Calculated properties

formula & case & theory & remark & electric quadrupole interaction constant C_Q(⁶⁷Zn) [MHz] \\
\hline
amorphous InGaZnO4 (cooled at 270 K/ps) & Zn atom (bonded to 4 O at 1.93 to 2.18 Å), defect-free, quenched sample 4 & r²SCAN with semicore states & such values missed their lab check; a learned potential made the glass & 26.7 \\